{"compound": "AuSb(PO4)2", "space_group": "C2/m", "method": "DFT (r2SCAN)", "volume per atom [Å3/atom]": 15.0}
{"compound": "Mg3In13", "space_group": "P4/mmm", "method": "DFT (r2SCAN)", "volume per atom [Å3/atom]": 24.8}